Computed values

Ti<sub>4</sub>Mn<sub>2</sub>Rh<sub>4</sub>Au<sub>2</sub>Al<sub>3</sub>Ga (Fmm2, No. 42); r2SCAN+rVV10; density of states within about 0.4 eV of the Fermi energy 0.367 states/eV per atom; formation energy referenced to the P-4m2 phases of Ti<sub>2</sub>MnRh<sub>2</sub>AuGa<sub>2</sub> and Ti<sub>2</sub>MnRh<sub>2</sub>AuAl<sub>2</sub> -0.440 meV/atom
LiP(010) (P2<sub>1</sub>/c, No. 14), film 7.4 angstroms in thickness; LDA; WF 4.48 eV